Computed values

HSE06 on r2SCAN geometries gives an O atom (bonded to 3 In and 1 Zn; 2.84 Å from the defect) at an O vacancy (charge +2; the missing O was bonded to 2 In and 2 Zn; nearest metals Zn at 2.1 Å, In at 2.2 Å, In at 2.3 Å, Zn at 2.5 Å and Ga at 2.7 Å) in amorphous InGaZnO4 (cooled at 3 K/ps) (remark: such values missed their lab check; a learned potential made the glass; includes a lasting rearrangement of the glass) a C_Q (e²qQ/h) of ¹⁷O of 1.73 MHz.
HSE06 on r2SCAN geometries gives an O atom (bonded to 2 In, 1 Ga and 1 Zn at 1.91 to 2.21 Å) in amorphous phase of In-Ga-Zn-O with 4:1:1 cation stoichiometry (pristine, quenched model 5) (remark: such values missed their lab check; a learned potential made the glass) a C_Q (e²qQ/h) of ¹⁷O of -0.83 MHz.
HSE06 on r2SCAN geometries predicts that an O atom (bonded to 3 Ga at 1.85 to 2.02 Å) in a-GaZnO (Ga:Zn = 5:1) (pristine, quenched model 3) (remark: such values missed their lab check; a learned potential made the glass) has a C_Q (e²qQ/h) of ¹⁷O of 5.02 MHz.
HSE06 on r2SCAN geometries gives an O atom (bonded to 1 In, 1 Ga and 1 Zn; 3.40 Å from the defect) at an O vacancy holding one H (charge -1; as H on metal; the missing O was bonded to 1 Ga and 2 Zn; nearest metals Zn at 1.6 Å, Ga at 1.6 Å, Zn at 2.6 Å, Zn at 2.7 Å and Zn at 3.4 Å) in amorphous phase of In-Ga-Zn-O with 2:1:1 cation stoichiometry (remark: such values missed their lab check; a learned potential made the glass; it may ionize in a larger cell; metals trap two of the electrons, and in HSE06 such forms are almost never as stable as charge +1) a C_Q (e²qQ/h) of ¹⁷O of -3.43 MHz.